First-principles data

RbCu2Br3 (space group Cmcm), neutral Br vacancy (5-fold site), 24-atom cell, from the pure elements; r²SCAN+D3(BJ) (remark: doubtful: it includes the strain energy of another functional's geometry); E_f: 3.8 eV
In2Ga2SeTe3 (space group P3m1), neutral Te vacancy (site 1 of 3), 32-atom cell, from the pure elements; PET-OMat-S+D3(BJ) (machine-learned potential); E_f: 1.7 eV
PbCd2Hg2Se5 (space group P1), neutral Hg-on-Se antisite (next to 3 Cd and 1 Hg), 30-atom cell, from the pure elements; PET-MAD-S 1.6 (machine-learned potential); E_f: 2.3 eV
Zr3Ge2 (space group P4/mbm), neutral v_Zr (6-fold site), 30-atom cell, Zr-rich; DFT-PBEsol; E_f: 3.8 eV
Al2GeSiO7 (space group Cc), neutral Ge-on-Si antisite, 44-atom cell, from the pure elements; DFT (LDA) (remark: doubtful: it includes the strain energy of another functional's geometry); E_f: 3.5 eV
Be12Au (space group I4/mmm), neutral v_Be (site 2 of 3), 52-atom cell, Au-rich; DFT-HSE06 (remark: doubtful: it includes the strain energy of another functional's geometry); E_f: 0.1 eV
Cs2MnF2Cl4 (space group I4/mmm), neutral H_i, 36-atom cell, from the pure elements; r²SCAN+rVV10 (remark: doubtful: it includes the strain energy of another functional's geometry); E_f: 2.1 eV
huntite-type TmAl3B4O12, neutral v_B (site 1 of 2), 40-atom cell, from the pure elements; DFT-PBEsol; E_f: 11.4 eV
MgIn5Se8 (space group I-4m2), neutral Se_i, 28-atom cell, from the pure elements; DFT-r2SCAN; E_f: 1.1 eV
Nb5Si2P (space group Fmmm), neutral P-on-Si antisite, 32-atom cell, from the pure elements; DFT-r2SCAN; E_f: -0.4 eV
CoPtNi2 (space group I-4m2), neutral v_Co, 32-atom cell, from the pure elements; DFT-PBEsol; E_f: 1.6 eV
ZrTi2N3 (space group P-3m1), neutral v_Zr, 48-atom cell, from the pure elements; DFT-PBEsol; E_f: 3.2 eV